{"compound": "Y-substituted ZnO (P63mc, Zn-site dopant fraction 1.39%, dopant density 5.9×10²⁰ cm⁻³)", "system": "neutral dopants on a regular lattice, r2SCAN cell of the dopant-free crystal, SOC off", "method": "r2SCAN", "remark": "not checked against measurements", "band velocity relative to the undoped band's (corrected for the array's band folding, at the Fermi surface)": 1, "spectral weight kept by the unfolded band (at the Fermi surface) [%]": 98, "share of the band on Y (at the Fermi surface) [%]": 0.7, "share of the band on the replaced atom before doping (at the Fermi surface) [%]": 0.6}
{"compound": "amorphous In-Ga-Zn-O (In:Ga:Zn = 4:1:1)", "system": "In atom (bonded to 5 O; 2.79 Å from the defect) at an O vacancy holding two H (charge +2; as one H on metal and a hydroxyl; the missing O was bonded to 3 In; nearest metals In at 2.1 Å, In at 2.1 Å, In at 2.2 Å, In at 3.0 Å and In at 3.5 Å)", "method": "r2SCAN", "remark": "not checked against measurements; a learned potential made the glass; the structure isn't a minimum in HSE06; without the cell's charged background, about 0.2 eV higher per unit of positive charge; with the core hole its sign may differ", "initial-state In 1s binding-energy shift (relative to its element's mean in the defect-free film) [eV]": 0.85, "initial-state In 1s binding-energy shift (relative to the same atom without the defect) [eV]": 0.40}
{"compound": "zinc-blende GaAs", "space_group": "F-43m", "system": "interstitial Ti, charge +1, 3 unpaired electrons, no free-carrier scattering, 1e20 defects/cm³", "method": "HSE06 (partly with r²SCAN force constants) + T-matrix and Boltzmann transport", "remark": "the same calculation in r2SCAN missed its lab check on dopants that give free carriers; the defect's scattering is probably a little low; leaves out scattering by the defect's spin or reorientation", "lattice thermal conductivity at 300 K (free paths limited by boundaries to 20 nm) [W/(m K)]": 5.50, "lattice thermal conductivity at 300 K (free paths limited by boundaries to 100 nm) [W/(m K)]": 11.2, "lattice thermal conductivity at 300 K (free paths limited by boundaries to 1000 nm) [W/(m K)]": 21.0}
{"compound": "cleavage of Si₂H₆* into SiH₃SiH₂* and H* on the (111) face of iridium predosed with 2.5 Me-amd per square nanometre", "system": "1.61 nm² cell, Me-amd: N,N'-dimethylacetamidinate", "method": "optB88-vdW//rev-vdW-DF2", "remark": "not checked against measurements; it may split as it lands; a bond is so stretched that an adsorbate may be little more than its pieces", "reaction energy (each species adsorbed separately) [eV]": -1.90}
{"compound": "hexagonal TaSi₂", "space_group": "No. 180", "system": "freestanding [101̄0]-oriented nanowire, 0.45 nm in diameter,, 9-atom Ta₃Si₆ repeat unit", "method": "RPBE on rescaled r²SCAN geometries", "remark": "not checked against measurements; partly reconstructed from the ideal cut", "excess energy over the bulk crystal (0 K) [eV/atom]": 1.551, "excess energy per nominal surface area (0 K) [J/m²]": 1.89}
{"compound": "CH₃C(O)CHCCH₂ on Si-terminated IrSi(011) (cell axes b < a < c) pre-covered with 15.3 Si/nm²", "system": "in-plane cell area 1.57 nm²", "method": "RPBE//rev-vdW-DF2", "remark": "the same calculation in rev-vdW-DF2 missed its lab check on clean surfaces; the surface itself rearranges; the layer is metastable", "adsorption energy (negative if bound) [eV]": -1.79, "change in adsorption energy from the clean surface (positive if weaker) [eV]": -0.25}
{"compound": "anatase TiO₂", "space_group": "No. 141", "system": "substitutional cobalt impurity at the titanium site, spin-1/2 center with charge 0 and roughly C_2v symmetry", "method": "HSE06", "remark": "a lower, rearranged state exists", "net spin on all the Co atoms [electrons]": 0.94, "net spin on all the O atoms [electrons]": 0.06, "net spin on all the Ti atoms [electrons]": 0.01}
{"compound": "beta-Ga2O3", "space_group": "C2/m", "system": "Ti on Ga's site, charge 0, spin 1/2, on the Ga site with 6 O at a mean 2.00 Å, about Cs symmetry, nucleus: Ga with 4 O at 1.82 to 1.86 Å, 3.32 Å from the atom with the most spin, mean of 2 alike", "method": "HSE06", "remark": "rough, as it's sensitive to the k-mesh; the isotropic part lacks core polarization", "principal ⁶⁹Ga hyperfine value (smallest in size) [MHz]": 41.0, "principal ⁶⁹Ga hyperfine value (middle in size) [MHz]": 41.6, "principal ⁶⁹Ga hyperfine value (largest in size) [MHz]": 45.4}